Calculated properties

MgLi2SiS2Se2 (C2); DFT (PBEsol) (remark: without LO-TO splitting); top zone-centre optical mode 509 cm^-1